Computed values

Zn3SSeTe (Imm2)
functional: revTPSS
formation energy: -0.54 eV/atom

Rh2YCa (Fm-3m)
functional: HSE06
density of states within about 0.2 eV of the Fermi level: 0.293 states/eV per atom
mean Fermi velocity: 9.133 10⁵ m/s

TlLi2AsBr6 (R-3)
functional: PBEsol
volume: 29.8 Å³/atom

CaOs2As2 (I4/mmm)
functional: MS-B86bl
remark: doubtful: it includes the strain energy of another functional's geometry
formation energy: -0.27 eV/atom